{"compound": "VNbC", "space_group": "I-42d, #122", "method": "PBEsol", "N(E) within ~0.4 eV of E_F [states/eV per atom]": 0.669}
{"compound": "BaRh2GeAs", "space_group": "Fmm2", "method": "PBEsol", "N(E) within ~0.4 eV of E_F [states/eV per atom]": 0.497}
{"compound": "RuHfSi", "space_group": "Pnma, #62", "method": "LDA", "remark": "doubtful: the average over energy may be far from the value at the Fermi level itself, and can even change the other way", "N(E) within ~0.4 eV of E_F [states/eV per atom]": 0.476}
{"compound": "Rh9Ta2Zr", "space_group": "P-3m1, #164", "method": "HSE06", "N(E) within ~0.4 eV of E_F [states/eV per atom]": 0.409, "G_VRH [GPa]": 161.5, "modulus of elasticity (Hill average) [GPa]": 405.5, "Γ-point frequency of the computational cell's topmost phonon branch [1/cm]": 263.2, "formation energy referenced to the Pm-3m phases of TaRh3 and ZrRh3 [meV per atom]": -6.382, "Poisson's ratio (Voigt–Reuss–Hill average)": 0.255}
{"compound": "FeTaSe3", "space_group": "P21/m", "method": "MS-B86bl", "remark": "not the ground state", "N(E) within ~0.4 eV of E_F [states/eV per atom]": 0.404, "spin polarization P close to the Fermi level [%]": -41.13, "maximum site-projected spin moment [μB]": 2.717}
{"compound": "Zr3SnSTe7", "space_group": "P3m1, #156", "system": "(0001) in-plane biaxial strain of -1.2%", "method": "optB88-vdW", "N(E) within ~0.4 eV of E_F [states/eV per atom]": 0.350}
{"compound": "ordered Pd2Ag2Al0.5Ga0.5", "space_group": "Cmmm, #65", "method": "LDA", "N(E) within ~0.4 eV of E_F [states/eV per atom]": 0.274}
{"compound": "Pb2CuAs3", "space_group": "Cc, #9", "method": "BEEF-vdW", "N(E) within ~0.4 eV of E_F [states/eV per atom]": 0.259}